Simulation summary

Within r2SCAN meta-GGA, an O vacancy with added 2 H near the interface of orthorhombic Hf0.5Zr0.5O2(100) on amorphous Al2O3 (0.7 Å into the amorphous Al2O3 from interface 1) (remark: one site in one model; a lower structure may be missing; the passivant doesn't stay bonded at the defect; not checked against measurements) is found to have a binding energy (positive if bound) relative to 2 separate atoms of interstitial H 5.4 Å into the amorphous Al2O3 (Fermi level at the VBM of orthorhombic Hf0.5Zr0.5O2) of -1.22 eV.